formula  space group  functional  bulk modulus [GPa]  expt.
cubic cuprous oxide  Pn3̄m  GGA-PBE  112  bulk modulus = 111.96 GPa (Cu2O type, adiabatic, Hill average from single-crystal elastic constants, ultrasonic pulse)
bcc molybdenum  -  DFT-LDA  293  bulk modulus = 261.2 GPa
tetragonal HfZrNbN₃  I4mm  MACE-MPA-0 (machine-learned potential)  280  -
NbWMo2Se8  Pmm2  rev-vdW-DF2  48  -
ZrMoN2  P-3m1  SevenNet-l3i5 (machine-learned potential)  334  -
rock-salt germanium monosulfide  -  r²SCAN  68  GeS (alpha-SnS type, Pnma): bulk modulus = 40.7 GPa
orthorhombic Ta₃SbSe₁₆I₂  F222  PET-OMat-S (machine-learned potential)  15  -
cubic niobium  Im3̄m  GGA-PBEsol  180  bulk modulus = 163.78 GPa (298 K)
HfOS  P213  PET-OMat-S+D3(BJ) (machine-learned potential)  147  -
tetragonal LaIrGe  I4₁md  SevenNet-l3i5 (machine-learned potential)  104  -
tetragonal CuAlSiSe₄  I4̄  GGA-PBE  41  -
cubic magnesium stannide  -  GGA-PBEsol  44  bulk modulus = 41.66 GPa (298 K, adiabatic)
Si  Ia-3  DFT-LDA  92  bulk modulus = 117 GPa (Si-III (bc8), pressure derivative fixed at 5, compression)
half-Heusler NbRuSb  -  PET-OMat-S+D3(BJ) (machine-learned potential)  188  -
tetragonal Cs₃BrI₂  I4/mmm  SevenNet-l3i5 (machine-learned potential)  8  -
rhombohedral In₆GaSbAs₆  R3m  PET-OMat-S (machine-learned potential)  48  -
orthorhombic FeCo₂Ni  Pmm2  MACE-MPA-0 (machine-learned potential)  176  -
cubic YPtSn  F4̄3m  GGA-PBEsol  104  -
orthorhombic Sn₃SSe₂  Immm  GGA-PBEsol  57  -
cubic KLaTi₂O₆  Fm3̄m  MACE-MPA-0 (machine-learned potential)  182  -
zinc-blende aluminum antimonide  -  MACE-MPA-0 (machine-learned potential)  54  bulk modulus = 57 GPa (zincblende, EDXD)
TiCuSb  P63/mmc  SevenNet-l3i5 (machine-learned potential)  133  -
rhombohedral TiSiC₂  R3m  GGA-PBEsol  190  -
Fe2Co3Au3  Pmmm  PET-OMat-S (machine-learned potential)  163  -